DFT results

compound & symmetry & case & theory & remark & result \\
\hline
Cu3Au-type Mg$_{3}$In & - & (111) single crystal, transport along [10$\bar{1}$], fully diffuse surface scattering (p = 0) & r2SCAN + a Boltzmann size-effect model & not checked against measurements; its bulk resistivity comes from a calculation that missed its lab check & square-wire resistivity at 295 K (5 nm wide) 22.7 μΩ cm; square-wire resistivity at 295 K (10 nm wide) 14.7 μΩ cm; square-wire resistivity at 295 K (20 nm wide) 10.5 μΩ cm \\
Ru2 Si2 Y1 & #139 & Fuchs–Sondheimer p = 0, no grain-boundary scattering, averaged over orientations & r2SCAN + SOC + a Boltzmann size-effect model & not checked against measurements; its bulk resistivity comes from a calculation that missed its lab check & square-wire resistivity at 295 K (5 nm wide) 43.6 μΩ cm; square-wire resistivity at 295 K (10 nm wide) 29.5 μΩ cm; square-wire resistivity at 295 K (20 nm wide) 22.5 μΩ cm; square-wire resistivity at 295 K (50 nm wide) 18.5 μΩ cm \\
delta-Ni$_{3}$Sb & - & (111)-oriented top face, current direction [10$\bar{1}$], single-crystalline, specularity p = 0, a axis shorter than b & r2SCAN + a Boltzmann size-effect model & not checked against measurements; its bulk resistivity comes from a calculation that missed its lab check & square-wire resistivity at 295 K (5 nm wide) 26.1 μΩ cm; square-wire resistivity at 295 K (10 nm wide) 17.9 μΩ cm; square-wire resistivity at 295 K (20 nm wide) 13.9 μΩ cm \\
Os2Al3 & I4/mmm & (110) top surface, current in that plane and perpendicular to [1-10], single crystal with fully diffuse surfaces & r2SCAN + a Boltzmann size-effect model & not checked against measurements; its bulk resistivity comes from a calculation that missed its lab check & square-wire resistivity at 295 K (5 nm wide) 142 μΩ cm; square-wire resistivity at 295 K (10 nm wide) 88.6 μΩ cm; square-wire resistivity at 295 K (20 nm wide) 63.2 μΩ cm \\
LuSi & Cmcm & (011) top surface, current along [100], single crystal with fully diffuse surfaces & r2SCAN + a Boltzmann size-effect model & not checked against measurements; its bulk resistivity comes from a calculation that missed its lab check & square-wire resistivity at 295 K (5 nm wide) 169 μΩ cm; square-wire resistivity at 295 K (10 nm wide) 109 μΩ cm; square-wire resistivity at 295 K (20 nm wide) 79.5 μΩ cm \\
hcp Pb & P63/mmc & averaged over orientations, single crystal with fully diffuse surfaces & r2SCAN + a Boltzmann size-effect model & not checked against measurements; the phonons aren't converged; the lattice has imaginary phonons at 295 K in one or more functionals & square-wire resistivity at 295 K (5 nm wide) 44.3 μΩ cm; square-wire resistivity at 295 K (10 nm wide) 35.2 μΩ cm; square-wire resistivity at 295 K (20 nm wide) 30.7 μΩ cm; square-wire resistivity at 295 K (50 nm wide) 28.2 μΩ cm \\
LiPtGa2 & Fm-3m & (001) top surface, current in that plane and perpendicular to [110], single crystal with fully diffuse surfaces & r2SCAN + a Boltzmann size-effect model & not checked against measurements; its bulk resistivity comes from a calculation that missed its lab check & square-wire resistivity at 295 K (5 nm wide) 33.9 μΩ cm; square-wire resistivity at 295 K (10 nm wide) 21.7 μΩ cm; square-wire resistivity at 295 K (20 nm wide) 15.8 μΩ cm \\
gamma2′-AuCd & - & J ⟂ [100] within the (011) surface plane, single crystal, Fuchs-Sondheimer-type diffuse surfaces with p = 0 & r2SCAN + a Boltzmann size-effect model & not checked against measurements; its bulk resistivity comes from a calculation that missed its lab check & square-wire resistivity at 295 K (5 nm wide) 25.2 μΩ cm; square-wire resistivity at 295 K (10 nm wide) 16.8 μΩ cm; square-wire resistivity at 295 K (20 nm wide) 12.4 μΩ cm \\